DFT results

orthorhombic copper germanium selenide (Imm2) | BEEF-vdW | density of states within about 0.4 eV of the Fermi level 0.193 states/eV per atom
PtNi3CuAl3 (P4mm), Pt-site Fe (Fe_Pt), sublattice concentration 1/4 | DFT-HSE06 | density of states within about 0.4 eV of the Fermi level 0.294 states/eV per atom | spin polarisation near the Fermi level -1.82 % | net spin moment of the cell 2.447 μB | largest spin moment on one atom 3.031 μB
Sc3SiTe2 (C2/m) | PET-OMat-S (machine-learned potential) | formation energy -1.05 eV/atom
Pb8Te(001) surface (I4/mmm), thickness t = 7.5 Å | DFT-r2SCAN | mean distance to the nearest neighbour 3.227 Å | distance between the film's outermost nuclei 7.302 Å | shortest distance between two atoms 3.144 Å
Cd4GeSiO8 (P2/m) | DFT-r2SCAN | lattice constant a 5.489 Å | lattice constant b 2.976 Å | lattice constant c 9.638 Å
Au3In2Sn (P21/m), (010) surface, 3.8 Å film | DFT-HSE06 | work function 4.18 eV
TiMo2S6 (Cm) | r2SCAN+D3(BJ) | lattice constant a 12.21 Å | lattice constant b 3.214 Å | lattice constant c 9.577 Å | density 4.408 g/cm³ | mean distance to the nearest neighbour 2.394 Å | β of the conventional cell 120.0 °
CsRbPdSe2 (Imm2) | HSE12 | calculated smallest direct gap 2.806 eV
ZrRuRhGa (F-43m), (110) surface, 6.6 Å film | DFT-PBEsol | calculated band gap 0.00 eV
MgZrNi2 (Fm-3m) | DFT-PBEsol | formation energy -0.34 eV/atom
Mn2FeB2(101) surface (P4/mbm), thickness t = 5.1 Å | DFT-HSE06 | density of states within about 0.2 eV of the Fermi level 0.236 states/eV per atom | spin polarisation near the Fermi level 6.53 % | largest spin moment on one atom 3.646 μB
AuAg5Te8 (I-4) | DFT-PBEsol | lattice constant a 9.171 Å | lattice constant c 9.321 Å